Computed values

With PBEsol, we obtain for a (001)-oriented film of PdV (about 12 Å thick, with Co for the outermost Pd) a density of states within about 0.2 eV of the Fermi level of 1.243 states/eV per atom. With r2SCAN, we obtain for a (110) film of Fr3Bi (about 10 Å thick, with Li for the outermost Fr) (remark: doubtful) a density of states within about 0.2 eV of the Fermi level of 0.568 states/eV per atom.